| Formula | Case | Method | Remark | Result |
|---|---|---|---|---|
| amorphous SiO2 with 4.1 OH per nm² | band of the antisymmetric Si-H stretch of SiH3 bonded to O (one mode per cell) at the reacting site before the step O-H* + O-SiH3* → (O)2SiH2* + H2 (earlier: SiH3(NiPr2) binds at O-H and loses NiPr2 as HNiPr2), 1.5 nm² cell | r2SCAN+rVV10 | one small patch, and a learned potential made the glass | ⟨d⟩ of the stretching bonds 1.477 angstrom; axial component of the bond's Cartesian interatomic force constant 17.4 eV/Å² |
| (111) face of silicon with one OH grafted onto each outermost silicon atom | band of the O-H stretch of OH bonded to Si (9 modes per cell), 1.2 nm² per periodic cell | PBEsol | an idealized termination | ⟨d⟩ of the stretching bonds 0.975 angstrom |
| β-Si3N4(0001) functionalized with NH2 at 6.0/nm² and NH at 6.0/nm² | band of the Si-N stretch of NH2 bonded to Si (mixed with the motion of the slab's own bonds; 2 modes per cell) at the reacting site after the step N-H* + MoCl5 → N-MoCl4* + HCl, 1.5 nm² per periodic cell | PBEsol | the product may have lower forms | ⟨d⟩ of the stretching bonds 1.718 angstrom |
| hydroxylated α-Al2O3(0001) (15.3 bridging OH/nm²) | band of the O-C stretch of CH3 bonded to O (mixed with the bend of OH bonded to two Al and Hf; one mode per cell) at the reacting site after the step O-H* + Hf(MeCp)2Me(OMe) → O-Hf(MeCp)2(OMe)* + CH4, 1.4 nm² per periodic cell | rev-vdW-DF2 | the product may have lower forms | ⟨d⟩ of the stretching bonds 1.402 angstrom |